DFT results

The reaction Zr* + 4 F* + 3 SiH4(g) → Zr vacancy + ZrH3F(g) + 3 SiH3F(g) at a top Zr atom (originally bonded to 6 F; already out on the surface, 6.4 Å from its lattice site) on F-terminated m-ZrO₂(1̄11) (18.0 F nm⁻²) (with surface reconstruction, 1.33 nm² surface cell) was studied in rev-vdW-DF2//r²SCAN+rVV10 (remark: r2SCAN+rVV10 missed its lab check on which materials etch; the surface has many rebuilt forms, and lower ones may exist; the surface is metastable, as it has a lower form), where its overall reaction energy per atom removed equals 5.71 eV.
the reaction MoH2Cp2(g) + 5 SiH2I2(g) → MoSi2(s) + 2 cyclo[CH(SiI3)CHCHCHCH](g) + SiI4(g) + 6 H2(g) was studied in ωB97M(2) with measured sublimation enthalpies and rev-vdW-DF2's formation energy of the solid (remark: the same calculation in ωB97M-V missed its lab check), where its reaction enthalpy at 298 K equals -2.09 eV.
The complex formed by a vacant Ga site and a Si atom occupying an As lattice site in zincblende gallium(III) arsenide (total magnetic moment 0 μB for q = 0 and 1 μB for q = -1) was studied in DFT-HSE06 (remark: it has rearranged away from the named sites; the same atoms are lower as another defect; one charge is never the lowest (negative U); from an extrapolated curve; such values missed their lab check), where its relaxation energy (charge 0, from the geometry of charge -1) equals 0.73 eV.
A Cl atom occupying an O lattice site in cubic yttria (charge 0, spin 1/2, about C1 symmetry, nucleus: Cl with 4 Y at 2.53 to 2.75 Å and 1 O at 2.89 Å, part of the defect, 2.64 Å from the atom with the most spin) was studied in DD-PBE0 on HSE06 geometries, where its quadrupole coupling eQVzz/h of ³⁵Cl equals -5.44 MHz and its net spin on the atom (in its Voronoi cell) equals 0.008 electrons.